We ran DFT-PBEsol on SrCdSnH2 in P3m1, no. 156 and found that its elastic constant C44 is 30.50 GPa.